DFT results

(210)-oriented cubic Sc$_{2}$ReAl surface in Fm$\bar{3}$m
functional: DFT (r2SCAN)
E$_{surf}$: 1.77 J m⁻²